Computed values

When GaSb (gallium antimonide) (Pm-3m) is calculated with DFT-PBEsol, the a is 3.535 Å, the mass density is 7.196 g cm⁻³, the average distance from each atom to its closest neighbor is 3.062 Å and the shortest Ga–X distance (X any atom) is 3.062 Å. In experiments on GaSb (zincblende, F-43m), the density is 5.6 g/cm³ (300 K).